Calculated properties

Q: What does DD-RSH-CAM give for I_Se in orthorhombic Sb2Se3 [Pnma, no. 62] (on the 4c site with 3 Sb neighbours at a mean 2.76 Å)?
A: The r_min(I–Sb), charge state q = +1 is 3.09 Å, the I dopant offset from the lattice site at q = +1 is 0.25 Å, the r_min(I–Sb), charge state q = -1 is 3.10 Å and the I dopant offset from the lattice site at q = -1 is 0.27 Å.